Simulation summary

DFT-PBEsol gives tetragonal LaYLiAl in #99 a calculated bandgap energy of 0.00 eV.
DFT-r2SCAN predicts that rhombohedral HfZr6N7 in #166 (at a pressure of 12 GPa) has a unit cell dimension a of 3.188 Å, a c-axis length of 54.90 Å, a ρ of 8.496 g cm⁻³, a mean nearest-neighbour (NN) spacing of 2.250 Å, a minimum distance from Hf to its nearest neighbors of 2.219 Å and a maximum first-shell bond length around hafnium of 2.219 Å.
Measurements on unstrained ZnS (4H, P63mc) find a band gap of 3.85 eV. DD-PBE0 predicts that 4H-ZnS ((11-20) biaxial strain, ε = +0.5%) has a calculated direct gap Eg,dir of 3.250 eV and a median photon energy hν for optical transitions of 7.416 eV.
r2SCAN+rVV10 gives Cd2AlIn3Se8 in R-3m an electron effective mass of 0.08 m₀.
DFT-r2SCAN predicts that YIrIn in C2/m (on the lattice of YCoIn) has a Debye temperature ΘD from the average sound velocity of 215.8 K.
DFT-HSE06 gives rhombohedral Hg2Mg5S4Se3 in #160 (remark: doubtful: it includes the strain energy of another functional's geometry) an E_f of -1.12 eV atom⁻¹.
DFT-r2SCAN predicts that orthorhombic YZrNO2 in #24 has a mh* (harmonic average over directions) of 1.055 m₀.
DFT-HSE06 predicts that monoclinic CaGe3Te4 in #6 has an E_f of -0.46 eV atom⁻¹.
DFT-PBEsol predicts that tetragonal LaScSb in #139 has a ρ of 6.120 g cm⁻³, a mean nearest-neighbour (NN) spacing of 3.111 Å, a unit cell dimension a of 4.483 Å, a c-axis length of 16.51 Å and a ⟨dNN⟩ (La site, 13-fold coordination) of 3.631 Å.
DFT-r2SCAN predicts that monoclinic VRe in #11 has a minimum distance from Re to its nearest neighbors of 2.562 Å and a maximum first-shell bond length around rhenium of 3.072 Å.
sX-LDA gives cubic Li2ZnSn in #216 a calculated bandgap energy of 0.00 eV.
DFT-PBEsol predicts that monoclinic ScAgV2O7 in #5 has an E_f of -2.41 eV atom⁻¹.
DFT-r2SCAN gives orthorhombic MnFeCo2Ni4 in #25 a net magnetic moment μ of 1.58 Bohr magnetons per atom.
RPA@r2SCAN predicts that trigonal CSe2 in #164 has a total energy with respect to the Cmce structure of 821.4 meV atom⁻¹.
rSCAN predicts that orthorhombic Bi2O2S in #58 ((100) biaxial strain, ε = +1.5%) has a mh* (harmonic average over directions) of 0.874 m₀.
r2SCAN+D3(BJ) gives trigonal GeSn3S6Te2 in #156 ([11-20]–[1-100] shear strain: +2.25%) a mean nearest-neighbour (NN) spacing of 2.592 Å, a minimum distance from Ge to its nearest neighbors of 2.462 Å and a maximum first-shell bond length around germanium of 2.540 Å.
DFT-PBEsol gives orthorhombic AlO in #44 (remark: doubtful) an electron effective mass of 0.57 m₀.
CHGNet 0.3.0 (machine-learned potential) gives orthorhombic TiMnFePt in #47 (under uniaxial strain of +2.4% in the [001] direction, other dimensions fixed) an energy relative to the unstrained structure of 4.112 meV atom⁻¹ and a uniaxial tensile stress (negative in compression) of 3.772 GPa.
DFT-PBEsol gives orthorhombic Ca2Ga2O5 in #46 (ε_[010] = -2.4%, uniaxial) a median photon energy hν for optical transitions of 8.783 eV, an energy relative to the unstrained structure of 3.837 meV atom⁻¹ and a uniaxial tensile stress (negative in compression) of -4.067 GPa.
HSE12s predicts that Zr4NbC4 in I4/m has a mean atomic volume of 13.9 A^3/atom.
DFT-HSE06 gives monoclinic K2Mn2STeSe in #8 a calculated bandgap energy of 2.27 eV.
Measurements on unstrained CaTiO3 (orthorhombic perovskite, Pnma) find a smallest direct gap of 3.5 eV (Gamma-Gamma, approximate). DFT-HSE06 gives tetragonal CaTiO3 in I4/mcm (+0.8% uniaxial strain along [100]) a calculated direct gap Eg,dir of 3.813 eV, an energy relative to the unstrained structure of 0.478 meV atom⁻¹ and a uniaxial tensile stress (negative in compression) of 2.066 GPa.
PET-OMat-S (machine-learned potential) gives tetragonal Zr4RuGa in #124 a shear modulus (VRH average) of 23.94 GPa, a VRH Young's modulus of 66.57 GPa, a single-crystal elastic constant C11 of 147.5 GPa, a single-crystal elastic constant C12 of 98.46 GPa, a single-crystal elastic constant C13 of 78.86 GPa and a single-crystal elastic constant C33 of 117.2 GPa.
DFT-r2SCAN gives TiGa2 in Cmmm (+2.4% uniaxial strain along [010], other dimensions held) a DOS within ~0.2 eV of EF of 0.415 states/eV per atom, an energy relative to the unstrained structure of 4.581 meV atom⁻¹ and a uniaxial tensile stress (negative in compression) of 4.438 GPa.